DFT results

| crystal | symmetry | functional | remark | energy of mixing from MoP and MoAs in the P-6m2 structure [meV/atom] |
|---|---|---|---|---|
| Mo3As2P | P-62c | WC | doubtful: it includes the strain energy of another functional's geometry | 19.47 |